DFT results

The mean line of the regular Zn atoms inside the amorphous InGaZnO4 in a stack of amorphous HfO2 on amorphous InGaZnO4 was studied in PBEsol on HSE06 geometries (remark: one small model of the interface), where its standard deviation of per-atom Zn 2p shifts in the initial-state approximation equals 0.27 eV.